formula  system  functional  Hirshfeld charge on the Ru in the first reactant [e]
the gas-phase oxidative addition Ru(cymene) + HF → RuH(cymene)F  cymene: p-cymene  ωB97X-V  0.19